DFT results

* La2FeZnO6 [R-3], neutral Fe-on-La antisite, 40-atom cell: r²SCAN+rVV10 (remark: doubtful: the cells may differ in a second way, such as a distortion that only some of them made, so their differences needn't come from the stated change) density of states within about 0.4 eV of the Fermi level 0.120 states/eV per atom, spin polarisation near the Fermi level 81.50 %
* Y₂VIr₃ intermetallic [R3̄m], neutral Y antisite on the Ir site (Y_Ir), 24-atom cell: r²SCAN+SOC density of states within about 0.4 eV of the Fermi level 0.599 states/eV per atom
* Si8C5Ge3 [Cm], P substituting for Ge (site 1 of 3), 1 in 6: DFT-r2SCAN density of states within about 0.4 eV of the Fermi level 0.120 states/eV per atom
* MgCu2O3 [Pmmn], F substituting for O (5-fold site), 8.33% F: DFT-HSE06 density of states within about 0.4 eV of the Fermi level 0.192 states/eV per atom